DFT results

With DFT (PBE), we obtain for Al₃Mg₅ (Amm2) a bulk modulus of 48 GPa.
With HSE06+D3(BJ)-ATM, we obtain for the (010) surface of InGa3As3Sb (Cm) (10.4 Å film) a theoretical smallest direct gap of 1.366 eV.
With DFT (r2SCAN), we obtain for the (0001) surface of O₂Sn (P3₂21) (film thickness 6.3 Å) a mean distance to the nearest neighbour of 1.974 Å, a distance between the film's outermost nuclei of 3.184 Å and a shortest distance between two atoms of 1.923 Å.
In experiments on OSr (Fm-3m), the electron affinity is 1 eV. With WC, we obtain for the (001) surface of rock-salt OSr (Fm-3m) (film thickness 15.6 Å) an electron affinity of 1.07 eV.
With WC, we obtain for the (110) surface of CsTlClI (P4mm) (3.4 Å film) an electron affinity of 1.93 eV.
With SCAN, we obtain for NbO₁₀TaV₂ (Amm2) (remark: doubtful) a hole mass (harmonic mean over directions) of 1.745 m_e.
Calculations on phosphorus substituting for carbon (site 2 of 3) in C₆Ge₅Si (P31m) (site fraction 1/18) with DFT (r2SCAN) yield a substitution energy of 2.54 eV.
Calculations on the neutral molybdenum vacancy in MoN (P3m1) (36 atoms per supercell) with DFT (r2SCAN) yield a density of states within about 0.4 eV of the Fermi level of 0.442 states/eV per atom.